First-principles data

Formula & Case & Method & Remark & Mean energy of the lowest minority-spin Cu d level in the valence band (above the valence band edge) [eV] & Bottom of the lowest minority-spin Cu d level in the valence band (above the valence band edge) [eV] & Top of the lowest minority-spin Cu d level in the valence band (above the valence band edge) [eV] & Filling of the lowest minority-spin Cu d level in the valence band [%] & Share on Cu of the lowest minority-spin Cu d level in the valence band [%] \\
\hline
copper-doped CdTe (F-43m) with a dopant concentration of 9.0×10²⁰ atoms/cm³ (6.25% of the cadmium replaced) & periodic array of neutral dopants, at the undoped r2SCAN+rVV10 lattice, no spin-orbit coupling & TASK on r²SCAN geometries & not checked against measurements & -1.27 & -1.71 & -0.830 & 100 & 33 \\